We ran HSE06 at r²SCAN's lattice on Si on Ga's site next to a vacancy of Ga in wurtzite GaN (space group P63mc) (charge -2, C1 symmetry, local vibrational mode: the highest of 6 found about its light atoms, mainly a stretch of N-Si) (remark: the defect has a further local mode, which wasn't calculated) and found that its harmonic wavenumber is 953 cm-1.